{"formula": "orthorhombic Al2In2O10Si3", "sg": "#43", "xc": "DFT (r2SCAN)", "ion-clamped dielectric constant (r²SCAN)": 2.95}
{"formula": "monoclinic Ga2N4TiZn", "sg": "#7", "xc": "DFT (r2SCAN)", "ion-clamped dielectric constant (r²SCAN)": 6.24}